Computed values

interstitial oxygen just below the aluminum-terminated (100) surface of NiAl, least strongly bound atom of the O adlayer (10.6 nm⁻², 7 per cell), lowest-energy site at a depth of 2.15 to 4.3 Å, other adatoms remaining on the surface
functional: RPBE on rescaled rev-vdW-DF2 geometries
remark: the same calculation in rev-vdW-DF2 missed its lab check on pure metals; the layer reconstructs the surface, and other reconstructions may be lower; a whole plane shifted sideways, so it may depend on the slab's size; metastable, as a structure with another adatom moved lies lower; reference state: metastable, as a structure with a displaced host atom lies lower
ΔE vs. O(ads): 3.07 eV

interstitial oxygen just below the silicon-terminated (011) surface of PtSi, axes b < a < c, O adlayer of 5.1 atoms/nm² (4 per cell), minimum-energy site at depth 2.37–4.73 Å for the most weakly bound atom, with the rest left on the surface
functional: rev-vdW-DF2
remark: this method missed its lab check on pure metals; the layer reconstructs the surface, and other reconstructions may be lower; a host atom moved far off its site
ΔE vs. O(ads): 2.73 eV

interstitial oxygen just below the silicon-terminated (021) surface of ZrSi2, axes c < a < b, the most weakly bound atom of an adsorbed layer of 4.9 O atoms/nm² (3 per cell), with the others left on the surface, most stable site 2.58 to 5.16 Å deep
functional: rev-vdW-DF2
remark: this method missed its lab check on pure metals
ΔE vs. O(ads): 1.75 eV

O at a subsurface interstitial site of Cu(111), least strongly bound atom of the O adlayer (9.9 nm⁻², 5 per cell), lowest-energy site at a depth of 2.15 to 4.3 Å, other adatoms remaining on the surface
functional: BEEF-vdW on rescaled rev-vdW-DF2 geometries
remark: the same calculation in rev-vdW-DF2 missed its lab check on pure metals; the layer reconstructs the surface, and other reconstructions may be lower; a whole plane shifted sideways, so it may depend on the slab's size; metastable, as a structure with a displaced host atom lies lower; reference state: metastable, as a structure with a displaced host atom lies over 1 eV lower
ΔE vs. O(ads): -0.56 eV

O absorbed interstitially just beneath the CoSi2(110) surface with Co/Si termination, least strongly bound atom of the O adlayer (9.9 nm⁻², 8 per cell), lowest-energy site at a depth of 2.15 to 4.3 Å, other adatoms remaining on the surface
functional: RPBE on rescaled rev-vdW-DF2 geometries
remark: the same calculation in rev-vdW-DF2 missed its lab check on pure metals
ΔE vs. O(ads): 2.61 eV

interstitial oxygen just below the silicon-terminated (110) surface of Mo3Si, least strongly bound atom of the O adlayer (10.3 nm⁻², 7 per cell), lowest-energy site at a depth of 2.15 to 4.3 Å, other adatoms remaining on the surface
functional: RPBE on rescaled rev-vdW-DF2 geometries
remark: the same calculation in rev-vdW-DF2 missed its lab check on pure metals
ΔE vs. O(ads): 3.23 eV

subsurface O interstitial in Si-terminated RhSi(011) with the MnP structure, axes b < a < c, weakest-bound O of an adlayer of 5.1 atoms/nm² (4 per cell) moved into its most stable site no more than 2.15 Å below the surface, other O atoms left on the surface
functional: r²SCAN+rVV10 on rescaled rev-vdW-DF2 geometries
remark: the same calculation in rev-vdW-DF2 missed its lab check on pure metals; reference state: metastable, as a structure with a displaced host atom lies lower
ΔE vs. O(ads): 1.26 eV

interstitial O beneath the TiN(100) surface, least strongly bound atom of the O adlayer (5.6 nm⁻², 4 per cell), lowest-energy site at a depth of 2.15 to 4.3 Å, other adatoms remaining on the surface
functional: rev-vdW-DF2
remark: this method missed its lab check on pure metals; metastable, as a structure with a displaced host atom lies over 1 eV lower; reference state: metastable, as a structure with a displaced host atom lies lower
ΔE vs. O(ads): 3.36 eV

O absorbed interstitially just beneath the CoAl(110) surface with Al/Co termination, least tightly bound of 3 adsorbed O per cell (4.4 per nm²), incorporated at its most favorable site up to 2.15 Å into the slab, with the others kept on the surface
functional: rev-vdW-DF2
remark: this method missed its lab check on pure metals
ΔE vs. O(ads): 1.64 eV